When Ga$_2$Al$_3$InSe$_5$S in Cm, monoclinic is calculated with rev-vdW-DF2, the harmonic mean of the directional hole effective masses is 0.323 m_0 and the InGa$_5$Se$_5$S–InAl$_5$Se$_5$S mixing energy (Cm endmembers as reference) is -18.30 meV/atom.
When NaAgGa2Se4 in I-4 is calculated with HSE06, the average volume per atom is 26.0 Å^3/atom.
When Rb2InBiBr4Cl2 in P1 is calculated with PET-MAD-S 1.6 (machine-learned potential), the average volume per atom is 37.8 Å^3/atom.
When the (101) surface of Sc2HfIn3 in P4/mmm (12.2 Å film) is calculated with rev-vdW-DF2 (remark: doubtful: it includes the strain energy of another functional's geometry), the γ$_{surf}$ is 1.43 J m-2.
When a neutral zinc vacancy ($\mathrm{V_{Zn}}$) (site 2 of 2) in Zn$_3$CuHf$_4$ in P4/mmm, tetragonal (supercell of 32 atoms) is calculated with PBEsol, the DOS within ~0.4 eV of E$_F$ is 0.801 states/eV per atom.
When InLa$_2$Ge(010) in Amm2, orthorhombic (4.6 Å slab) is calculated with HSE06, the E$_{vac}$ − E$_F$ is 2.99 eV.
We ran HSE06 on the (100) surface of Co3Ga2Ge2 in Immm (9.7 Å film) (remark: doubtful: it includes the strain energy of another functional's geometry) and found that its γ$_{surf}$ is 1.42 J m-2.
We ran r2SCAN+D3(BJ) on a neutral gallium-on-antimony antisite defect ($\mathrm{Ga_{Sb}}$) (site 3 of 4) in Al$_3$Ga$_3$As$_2$Sb$_4$ in Pm, monoclinic (24-atom supercell, elemental reference states) (remark: doubtful: it includes the strain energy of another functional's geometry) and found that its formation energy E$_f$ is 1.89 eV.
When ScCaAsO in Pmma, orthorhombic is calculated with r2SCAN, the lattice parameter a is 6.120 Å, the b is 4.039 Å and the cell length c is 6.675 Å.
When InB$_3$N$_4$(11$\bar{2}$0) in P3m1, trigonal (4.1 Å slab) is calculated with r2SCAN+SOC, the ionization potential is 5.11 eV.
When MgC$_2$(100) in P4$_2$/mnm, tetragonal (15.7 Å slab) is calculated with HISS, the E$_{vac}$ − E$_{CBM}$ is 3.80 eV.
When FeB-type HfSi(001) (5.2 Å slab) is calculated with PBEsol, the DOS within ~0.2 eV of E$_F$ is 0.944 states/eV per atom.
We ran HSE06 on tantalum substituting for titanium ($\mathrm{Ta_{Ti}}$) (next to 9 Pd and 5 Ti) in Pd$_5$Ti$_3$ in P4/mmm, tetragonal (1 in every 12 substituted) and found that its DOS within ~0.4 eV of E$_F$ is 0.466 states/eV per atom.
We ran HISS on the (100) surface of YNbAsO in P4/nmm (7.9 Å film) (remark: doubtful) and found that its calculated band gap is 0.22 eV.
When Pd$_7$Ge in Fm$\bar{3}$m, cubic is calculated with TPSS, the DOS within ~0.4 eV of E$_F$ is 1.128 states/eV per atom.
When Be substituting for Si (4-fold site) in BaSi4O9 in P-6c2 (1 in 8) is calculated with PBEsol, the energy of substitution is 5.31 eV.
We ran PBEsol on Cd5SSeTe3 in R3m, no. 160 and found that its elastic stiffness constant C$_{44}$ is 12.36 GPa, its Poisson's ratio (Voigt–Reuss–Hill average) is 0.357, its longitudinal sound velocity v$_l$ (polycrystalline) is 3.395 km s⁻¹, its transverse wave speed c$_T$ in a polycrystalline solid is 1.602 km s⁻¹ and its Debye temperature (elastic) is 170.8 K.
When Be$_2$LiNaP$_2$(11$\bar{2}$0) in P$\bar{3}$m1, trigonal (7.3 Å slab) is calculated with PBEsol, the ⟨d$_{NN}$⟩ is 2.299 Å, the z$_{max}$ − z$_{min}$ of the slab's atomic positions is 5.661 Å and the minimum atomic pair distance r$_{min}$ is 2.076 Å.
We ran r2SCAN on Ni$_2$NbTa in Imma, orthorhombic and found that its average distance from Nb to its 14 nearest neighbors is 2.876 Å.
We ran r2SCAN on a neutral Yb-on-Bi antisite in Yb4Bi3 in I-43d (28-atom cell) and found that its DOS within ~0.4 eV of E$_F$ is 9.042 states/eV per atom.
We ran LDA on a neutral antimony vacancy ($\mathrm{V_{Sb}}$) in PtSr$_2$NSb in P4/mmm, tetragonal (supercell of 30 atoms) and found that its DOS within ~0.4 eV of E$_F$ is 0.298 states/eV per atom.
When GaNi$_5$Se$_2$ in I4/mmm, tetragonal is calculated with rVV10, the formation energy is -0.30 eV per atom.
We ran r2SCAN+rVV10 on the neutral nickel self-interstitial ($\mathrm{Ni_{i}}$) in NiSO$_4$ in Cmcm, orthorhombic (36-atom supercell, elemental reference states) (remark: not the ground state; doubtful: it includes the strain energy of another functional's geometry) and found that its formation energy E$_f$ is 3.07 eV.
When nitrogen substituting for sulfur ($\mathrm{N_{S}}$) (site 1 of 2) in CuYS$_2$ in P2$_1$2$_1$2$_1$, orthorhombic (1 in every 16 substituted) is calculated with DSH, the calculated ε(lowest unoccupied) − ε(highest occupied) is 1.916 eV, the net spin magnetic moment per cell is 1 Bohr magnetons and the largest atomic spin magnetic moment is 0.800 Bohr magnetons.